Computed values

Task: estimate the DFT-r2SCAN result for LiMnSnS4 (Imma).
Answer: density of states effective mass for electrons 0.99 m₀, effective conduction band density of states (300 K) 2.5e+19 per cm³, energy difference from the first conduction band to the next with the same spin 1.02 eV, effective mass of holes 1.3 m₀, m*_DOS,h 3.1 m₀ and N_v at 300 K 1.4e+20 per cm³

Q: What does DFT-r2SCAN give for ordered Sr0.5Ca0.5Ir2 (F-43m)?
A: The intensity reflection coefficient at 450 nm is 69 %, the intensity reflection coefficient at 550 nm is 73 %, the intensity reflection coefficient at 633 nm is 70 % and the intensity reflection coefficient at 650 nm is 71 %.

Q: What does r²SCAN+rVV10 give for NaBeTiTe3 (P2_1/m)?
A: The magnetic moment on the titanium atom is 0.91 μB.

Q: What does DFT-r2SCAN give for CeThNi2Ge2 (P-3m1)?
A: The DOS at the Fermi level (SOC included) is 0.52 per eV per atom.

Task: estimate the r²SCAN shifted to the HSE06 gap result for NiAl2S4 (Imma).
Answer: refractive index for 589 nm light polarised parallel to the a-axis 2.84, refractive index for 589 nm light polarised parallel to the b-axis 2.98 and c-axis refractive index at 589 nm 2.92

Q: What does DFT-r2SCAN give for LaRhTe (P6_3/mmc)?
A: The 5d-projected electron count per La site in the occupied bands is 2.1, the band center ε_5d − E_F of occupied La states is -3.02 eV, the 4f-projected electron count per La site in the occupied bands is 0.2, the band center ε_4f − E_F of occupied La states is -1.86 eV, the 4d-projected electron count per Rh site in the occupied bands is 8.5 and the band center ε_4d − E_F of occupied Rh states is -2.23 eV.

Q: What does DFT-r2SCAN give for NaPr(SeO4)2 (P-1)?
A: The B/G is 2.33, the longitudinal wave velocity is 4.52 km/s, the transverse acoustic velocity is 2.36 km/s, the v_m is 2.64 km/s, the T_D is 324 K and the minimum lattice thermal conductivity κ_min is 0.87 W/mK.

Task: estimate the r²SCAN+rVV10 result for C14H26CdN2O12 (P-1).
Answer: electron effective mass 5.70 m₀

Task: estimate the DFT-r2SCAN result for Ca(BF4)2 (C2/c).
Answer: r2SCAN band gap without spin-orbit coupling 9.41 eV

Q: What does DFT-r2SCAN give for Sc2Ti4Ni3N3 (C2/c)?
A: The 3d-projected electron count per Sc site in the occupied bands is 1.7, the band center ε_3d − E_F of occupied Sc states is -2.41 eV, the 3d-projected electron count per Ti site in the occupied bands is 2.7, the band center ε_3d − E_F of occupied Ti states is -2.70 eV, the 3d-projected electron count per Ni site in the occupied bands is 8.8 and the band center ε_3d − E_F of occupied Ni states is -2.23 eV.

Q: What does DFT-r2SCAN give for NiCuAl (P6_3/mmc)?
A: The unscreened intraband plasma energy is 7.10 eV, the first (lowest) plasmon energy is 17.20 eV, the localised surface plasmon Q factor (−ε_1/ε_2) for 633 nm light is 0.25, the fraction of incident sunlight absorbed by an opaque specimen is 34 %, the T_vis of a 10 nm film is 34 % and the width of the hyperbolic frequency range is 0.00 eV.

Q: What does DFT-r2SCAN give for TlTm2CuS4 (Cmcm)?
A: The volume is 22 Å³ per atom.

Q: What does DFT-r2SCAN give for Gd3MnB7 (Cmcm)?
A: The density of states at the Fermi level is 0.26 per eV per atom.

Task: estimate the DFT-r2SCAN result for ScVSi (Pnma).
Answer: density of states at the Fermi level 0.054 per eV per atom

Task: estimate the DFT-r2SCAN result for NiAu8Zn2 (C2/m).
Answer: product of resistivity and electron mean free path along the least favourable axis 15.1 ×10⁻¹⁶ Ω m²

Q: What does DFT-r2SCAN give for Sr3Zn2Ga (P4/mmm)?
A: The volume is 29 Å³ per atom.

Q: What does DFT-r2SCAN give for CsCo2As2 (I4/mmm)?
A: The intensity reflection coefficient at 450 nm is 37 %, the intensity reflection coefficient at 550 nm is 38 %, the intensity reflection coefficient at 633 nm is 47 % and the intensity reflection coefficient at 650 nm is 48 %.

Q: What does DFT-r2SCAN give for La11Ni4Si6 (C2/m)?
A: The La 5d projected DOS at the Fermi level (states/eV per La atom) is 0.70, the La 4f projected DOS at the Fermi level (states/eV per La atom) is 0.056, the Ni 3d projected DOS at the Fermi level (states/eV per Ni atom) is 0.29 and the Si 3p projected DOS at the Fermi level (states/eV per Si atom) is 0.20.

Task: estimate the DFT-r2SCAN result for FeNi2PtN (P4/mmm).
Answer: density of states at the Fermi level 0.51 per eV per atom

Task: estimate the r²SCAN+rVV10 result for Ca2Bi (P4/nmm).
Answer: intensity reflection coefficient at 450 nm 41 %, intensity reflection coefficient at 550 nm 35 %, intensity reflection coefficient at 633 nm 33 % and intensity reflection coefficient at 650 nm 32 %

Task: estimate the DFT-r2SCAN result for the Mössbauer signal from 121Sb nuclei in La2TiRh4Sb3 (P-4m2).
Answer: average isomer shift relative to InSb 2.38 mm/s

Measurements on CoTa3S6 (P6322) find a band gap of 0 eV (metallic, no gap).
Task: estimate the DFT-HSE06 result for CoTa3S6 (P6_322).
Answer: calculated energy band gap 0.0 eV

Q: What does DFT-r2SCAN give for Nb4V2Mo3 (P-3m1)?
A: The K_0 is 189 GPa.

Task: estimate the DFT-HSE06 result for C24H36N2O6 (P-1).
Answer: calculated energy band gap 3.8 eV